Simulation summary

HISS gives trigonal Cd₃Zn₃S₂Te₄ in P3m1, No. 156 a calculated band gap of 1.26 eV.
r2SCAN+D3(BJ) gives tetragonal Al₂BAs₃ in I4̄m2, No. 119 (+1.5% biaxial strain parallel to (001), zero out-of-plane strain) a calculated band gap of 1.10 eV.
HSE06+D3(BJ) predicts that monoclinic Mg₆TeS₅ in Cm, No. 8 has a calculated band gap of 3.39 eV.
TASK predicts that triclinic AlIn₃P₂AsSb in P1, No. 1 (+2% uniaxial deformation along [010], cell otherwise fixed) has a calculated band gap of 1.40 eV.
hybrid DFT (HSE06) predicts that Mg3Mn2HgS6 in P3m1 (remark: not the ground state) has a calculated band gap of 2.05 eV.
r2SCAN+D3(BJ) predicts that tetragonal AgIn₃P₂Te₂ in P4̄m2, No. 115 has a calculated band gap of 0.28 eV.
DFT (r2SCAN) gives zinc blende CdTe (+3% uniaxial deformation along [001], cell otherwise fixed) a calculated band gap of 1.02 eV. Experimentally, unstrained CdTe (cubic, F-43m) has a band gap of 1.45 eV.
PBEsol0 predicts that rhombohedral KO₃At in R3c, No. 161 has a calculated band gap of 2.96 eV.
DFT (r2SCAN) gives orthorhombic intermetallic MnNi in Pmma, No. 51 (keeping the MnPt lattice) a calculated band gap of 0.00 eV. Experimentally, unstrained MnNi (L1_0, P4/mmm) has a band gap of 0 eV (a metal, no gap).
DSH predicts that tetragonal Na₂Mg₂PAs in P4mm, No. 99 has a calculated band gap of 2.29 eV.
GW (G0W0 from PBE) predicts that ilmenite-type CdSnO₃ (-0.75% uniaxial strain parallel to [112̄0]) has a calculated band gap of 2.32 eV. Experiment gives unstrained CdSnO3 (ilmenite, R-3) a band gap of 3.07 eV.
evGW0@PBEsol gives monoclinic Cu₂In₂SO₃ in Cm, No. 8 a calculated band gap of 1.06 eV.
DFT-PBEsol predicts that monoclinic CsKH₂S₂ in Pm, No. 6 (-2% (100) biaxial strain) has a calculated band gap of 2.97 eV.
DFT (LDA) predicts that Ba3PtO4 in I4/mmm has a calculated band gap of 1.68 eV.
TASK predicts that beta-PbO in Pbcm has a calculated band gap of 3.39 eV. When it is measured, the band gap is 2.67 eV (orthorhombic, 300 K, indirect).
WC gives LiAuH2 in R-3m (+3% uniaxial strain along [0001]) (remark: doubtful: the gap is so narrow that the bands may be crossed or inverted) a calculated band gap of 0.08 eV.